Simulation summary

## Y2Sc3In2N7 (space group R3m), As substituting for N (site 3 of 7), 1 in 21
r2SCAN+D3(BJ) results
substitution energy E_sub: 3.65 eV

## La1 Mg1 Zn1 (space group P31m, #157), gallium replacing zinc (Ga_Zn) (next to 6 La and 3 Mg), 1 in every 9 substituted
HSE06 results
substitution energy E_sub: -0.86 eV

## O2 Si1 (space group Cc, #9), antimony replacing silicon (Sb_Si) (site 2 of 2), 1 in every 12 substituted
r2SCAN results
substitution energy E_sub: 6.52 eV

## CaCo6As4 (space group P-6m2), Fe substituting for Co (11-fold site), 1 in 18
r2SCAN+rVV10 results
remark: doubtful: the cells may be in different spin or electronic states, so their differences needn't come from the stated change
substitution energy E_sub: -0.51 eV

## In3 O8 P2 (space group I-43d, #220), sulfur replacing phosphorus (S_P), 1 in every 8 substituted
r2SCAN+D3(BJ)-ATM results
substitution energy E_sub: 6.03 eV

## Ga2 Te5 (space group I4/m, #87), copper replacing tellurium (Cu_Te) (4-fold site), 1 in every 20 substituted
MACE-MPA-0 (machine-learned potential) results
substitution energy E_sub: 0.50 eV

## Ag1 Au2 Ga2 Sc1 (space group P-3m1, #164), zirconium replacing scandium (Zr_Sc), 1 in every 6 substituted
HSE06 results
substitution energy E_sub: 0.50 eV

## Mg2Sn2P3As (space group C2), Au substituting for Mg, 1 in 12
HSE06 results
substitution energy E_sub: 2.28 eV

## Mg5ZnIn2 (space group C2/m), Pb substituting for In, 1 in 8
r2SCAN results
substitution energy E_sub: 0.23 eV

## SnSi5C6 (space group P-4m2), Sb substituting for Sn, 1 in 4
BLYP results
remark: doubtful: it includes the strain energy of another functional's geometry
substitution energy E_sub: 1.69 eV

## β-GaSe (space group P63/mmc), Pt substituting for Ga, 1 in 16
PET-OMat-S+D3(BJ) (machine-learned potential) results
substitution energy E_sub: 2.11 eV

## Al1 Ga1 N4 Sc2 (space group P2/m, #10), indium replacing aluminum (In_Al), 1 in every 4 substituted
HSE06 results
substitution energy E_sub: 3.54 eV